Computed values

DFT (PBEsol) gives the Va_Cr^{0} defect in cubic CrRh7 [Fm-3m, cubic] (32-atom host supercell) (remark: doubtful) a total spin magnetic moment of the cell of 4.179 μ_B.
SevenNet-l3i5 (machine-learned potential) predicts that a neutral Se-on-S antisite (site 2 of 3) in TaMoS3Se [R3m] (24-atom cell, from the pure elements) (remark: doubtful: it includes the strain energy of another functional's geometry) has an energy of formation of 0.51 eV.
HSE06 hybrid DFT predicts that a neutral O vacancy in MgH6Cu3O6Cl2 [P-3m1] (36-atom cell, from the pure elements) (remark: doubtful: it includes the strain energy of another functional's geometry) has an energy of formation of 4.24 eV.
r2SCAN meta-GGA gives tetragonal CoV8 [I4/mmm, tetragonal] a calculated band gap of 0.00 eV.
r²SCANh gives the Na_Cu defect in stannite-type CdCu2Se4Sn (substitution level 1/8) a calculated energy separation between the highest filled and lowest empty states of 0.605 eV.
EAM (force field) predicts that orthorhombic Co6CuPd [Pmm2, orthorhombic] has an atomic volume of 11.7 Å^3/atom.
WC predicts that rhombohedral AlNb2V3 [R-3m, rhombohedral] has a N(E) within ~0.4 eV of EF of 1.114 states/eV per atom.
DFT-LDA gives tetragonal Cs2Se4TlV [I-42m, tetragonal] a conduction-band effective mass of 1.15 m₀.